CaPb$_2$Te$_3$ [Immm, orthorhombic], ε_[010] = +1%, uniaxial; r2SCAN; longest Ca–neighbour distance in the first coordination sphere: 3.279 Å; mean transverse strain ε$_{trans}$: -0.083 %